First-principles data

[GAM] tetragonal Sn₂AlNi₉ (space group I4/mmm), I4/mmm order with 67% unlike pairs (remark: doubtful: it includes the strain energy of another functional's geometry): formation energy = -0.33 eV per atom
[PET-OMat-S (machine-learned potential)] tetragonal Bi₃Mg₄K (space group P4/mmm): formation energy = -0.31 eV per atom
[DFT-r2SCAN] orthorhombic Sn₂Pd₅Ag₅ (space group Pmmm), Pmmm order with 67% unlike pairs: formation energy = -0.21 eV per atom
[DFT-r2SCAN] Mg2ScPd9 (space group R-3m) (remark: doubtful: it includes the strain energy of another functional's geometry): formation energy = -0.39 eV per atom
[DFT-r2SCAN] Rh3AgCu4 (space group Cm): formation energy = 0.13 eV per atom
[DFT-r2SCAN] LuTiNO2 (space group Imma): formation energy = -2.87 eV per atom
[SOGGA] cubic TaSr₆Se₈ (space group Fm3̄m): formation energy = -1.66 eV per atom
[SCAN+rVV10] HfZrPtS6 (space group Cm) (remark: doubtful: it includes the strain energy of another functional's geometry): formation energy = -1.36 eV per atom
[MACE-MPA-0 (machine-learned potential)] tetragonal Ga₂Hg₂Sr (space group P4/nmm): formation energy = -0.33 eV per atom
[rev-vdW-DF2] rhombohedral Al₂B₃N₃As₂ (space group R3m): formation energy = -0.32 eV per atom
[PET-OMat-S (machine-learned potential)] orthorhombic PdRb₂S₂ (space group Cmc2₁): formation energy = -0.88 eV per atom
[DFT-r2SCAN] Ta2W3Al2 (space group R-3m): formation energy = -0.02 eV per atom
[DFT-HSE06] MgSc2ZrO6 (space group R3): formation energy = -3.51 eV per atom
[PET-OMAD-S (machine-learned potential)] AlSH (space group P-6m2): formation energy = -0.28 eV per atom
[PET-MAD-S 1.6 (machine-learned potential)] Cu2GeSSe2 (space group Cmc21): formation energy = -0.32 eV per atom
[DFT-PBEsol] tetragonal Ag₄HfSc₃ (space group P4/mmm): formation energy = -0.21 eV per atom